| formula | case | theory | remark | electron-impact ionization rate constant (Maxwellian EEDF, Te = 2 eV) [m³/s] | electron-impact ionization rate constant (Maxwellian EEDF, Te = 3 eV) [m³/s] | electron-impact ionization rate constant (Maxwellian EEDF, Te = 5 eV) [m³/s] | electron-impact ionization rate constant (Maxwellian EEDF, Te = 10 eV) [m³/s] |
|---|---|---|---|---|---|---|---|
| gaseous Si(NMe2)2(OMe) | name: bis(dimethylamido)(methoxo)silicon | binary-encounter-Bethe (BEB) theory on Hartree-Fock orbitals with an ωB97M-V threshold | not checked against measurements | 9.1e-16 | 5.3e-15 | 3e-14 | 1.5e-13 |
| gaseous Rh(CO)(PF3) | name: carbonyl(trifluorophosphine)rhodium | binary-encounter-Bethe (BEB) theory on Hartree-Fock orbitals with an ωB97M-V threshold | not checked against measurements; its ionization threshold is unsure; Hartree-Fock's electronic state may differ from DFT's | 3.6e-16 | 2.5e-15 | 1.5e-14 | 7.7e-14 |
| gaseous ZrMeCl2 | name: dichloro(methyl)zirconium | binary-encounter-Bethe (BEB) theory on Hartree-Fock orbitals with an ωB97M-V threshold | not checked against measurements; Hartree-Fock's electronic state may differ from DFT's | 4.8e-16 | 3.3e-15 | 2e-14 | 1e-13 |
| gaseous AlMe(NMe2)2 | name: bis(dimethylamido)(methyl)aluminium | binary-encounter-Bethe (BEB) theory on Hartree-Fock orbitals with an ωB97M-V threshold | not checked against measurements | 7.1e-16 | 4.8e-15 | 2.9e-14 | 1.5e-13 |
| gaseous Zr(NMe2)2(OH) | name: bis(dimethylamido)(hydroxo)zirconium | binary-encounter-Bethe (BEB) theory on Hartree-Fock orbitals with an ωB97M-V threshold | not checked against measurements; Hartree-Fock's electronic state may differ from DFT's | 1.9e-15 | 8.5e-15 | 3.8e-14 | 1.6e-13 |
| gaseous 4-FC6H4NH2 | name: 4-fluoroaniline | binary-encounter-Bethe (BEB) theory on Hartree-Fock orbitals with an ωB97M-V threshold | not checked against measurements | 6.2e-16 | 3.8e-15 | 2e-14 | 9.9e-14 |
| gaseous BCl(OH2) | name: aquachloroboron | binary-encounter-Bethe (BEB) theory on Hartree-Fock orbitals with an ωB97M-V threshold | not checked against measurements | 1.2e-16 | 1.1e-15 | 8e-15 | 4.5e-14 |
| gaseous Rh(EtCp)(C2H4) | name: (ethylcyclopentadienyl)(ethylene)rhodium | binary-encounter-Bethe (BEB) theory on Hartree-Fock orbitals with an ωB97M-V threshold | not checked against measurements; Hartree-Fock's electronic state may differ from DFT's | 1.4e-15 | 7.9e-15 | 4.2e-14 | 1.9e-13 |
| gaseous Ir(CNMe) | name: (methyl isocyanide)iridium | binary-encounter-Bethe (BEB) theory on Hartree-Fock orbitals with an ωB97M-V threshold | not checked against measurements; Hartree-Fock's electronic state may differ from DFT's | 9.9e-16 | 5.5e-15 | 2.6e-14 | 1.1e-13 |
| gaseous Ir(O)H2 | name: dihydridooxoiridium | binary-encounter-Bethe (BEB) theory on Hartree-Fock orbitals with an ωB97M-V threshold | not checked against measurements; Hartree-Fock's electronic state may differ from DFT's | 1.4e-16 | 1.2e-15 | 8.7e-15 | 4.8e-14 |
| gaseous ReH3 | name: rhenium trihydride | binary-encounter-Bethe (BEB) theory on Hartree-Fock orbitals with an ωB97M-V threshold | not checked against measurements; Hartree-Fock's electronic state may differ from DFT's; a ground state's spin is unsure | 2.4e-16 | 1.8e-15 | 1.1e-14 | 5.4e-14 |
| gaseous Mg(EtCp) | name: (ethylcyclopentadienyl)magnesium | binary-encounter-Bethe (BEB) theory on Hartree-Fock orbitals with an ωB97M-V threshold | not checked against measurements | 2.1e-15 | 9.8e-15 | 4.2e-14 | 1.6e-13 |